{"formula": "gaseous TiCpF2", "case": "name: (cyclopentadienyl)difluorotitanium", "xc": "binary-encounter-Bethe (BEB) theory on Hartree-Fock orbitals with an ωB97M-V threshold", "remark": "not checked against measurements; Hartree-Fock's electronic state may differ from DFT's", "Maxwell-averaged electron ionisation rate coefficient ⟨σv⟩ at Te = 2 eV [m³/s]": 5.8e-16, "Maxwell-averaged electron ionisation rate coefficient ⟨σv⟩ at Te = 3 eV [m³/s]": 3.5e-15, "Maxwell-averaged electron ionisation rate coefficient ⟨σv⟩ at Te = 5 eV [m³/s]": 1.9e-14, "Maxwell-averaged electron ionisation rate coefficient ⟨σv⟩ at Te = 10 eV [m³/s]": 9.6e-14}
{"formula": "Au(111) under 1.5% of biaxial tension", "xc": "r2SCAN+rVV10", "E_vac − EF [eV]": 5.15}
{"formula": "[Ce(HSO4)(H2O)7]²⁺(aq)", "case": "square antiprismatic, doublet, ligand bound by 1 sulfuryl O, protonated at sulfuryl O; ligand, in any protonation state: sulfate", "xc": "B3LYP-D4/C-PCM with no outer waters", "maximum harmonic vibrational wavenumber [cm^-1]": 3837}
{"formula": "the reaction PFO* → PF* + O* on Mo(110)", "xc": "r2SCAN+rVV10//rev-vdW-DF2", "remark": "not checked against measurements", "energy change of the surface reaction, each species adsorbed on its own [eV]": -1.55}